Computed values

At the r2SCAN meta-GGA level, Y2AgSe (Cmcm) shows a calculated band gap of 0.00 eV. At the HSE06 hybrid DFT level, SnSe2 (I41/acd) shows a calculated band gap of 1.73 eV. When SnSe2 (CdI2 type, P-3m1) is measured, the band gap is 0.97 eV (single crystal, 300 K, indirect, forbidden transitions, optical absorption edge). According to GW (G0W0@r2SCAN), MgCdSiS4 (I-4) has a calculated band gap of 4.63 eV. At the r2SCAN+rVV10 level, InRh3Te2S3 (P212121) shows a calculated band gap of 0.29 eV. At the HSE06 hybrid DFT level, Pb21CoV6O28(PO4)7 (R3) shows a calculated band gap of 2.82 eV. According to r2SCAN+rVV10, BaW4N5 (P4/mmm) has a calculated band gap of 0.00 eV. At the r2SCAN meta-GGA level, V5S4 (I4/m) shows a calculated band gap of 0.00 eV. At the HSE06 hybrid DFT level, KYHfTiO6 (P21/c) shows a calculated band gap of 3.18 eV.